Crystal, Space group, Theory, Magnetic moment [Bohr magnetons per atom]
RbK2Ag3P2, "R-3m, No. 166", r²SCAN+rVV10, 0.00
hafnium diantimonide, "P4/nmm, No. 129", vdW-DF-cx, 0.00
thallium pyrovanadate, "P-3m1, No. 164", HSE06, 0.00
Sr3W2O9, R-3c, HSE06, 0.00
bismuth oxysulfide, "I4/mmm, No. 139", r2SCAN, 0.00
AgSbSe, "Pnma, No. 62", r²SCAN+rVV10, 0.00
OsAl3, "P63/mmc, No. 194", r2SCAN, 0.00
Sc4Bi3Se, "R-3m, No. 166", r2SCAN, 0.00
YCu3, "Cmcm, No. 63", r2SCAN, 0.00
YAuSi, "P-62m, No. 189", r2SCAN, 0.00
barium pyrovanadate, "P-1, No. 2", r²SCANh, 0.00
SnGe2O6, C2/c, r²SCAN+rVV10, 0.00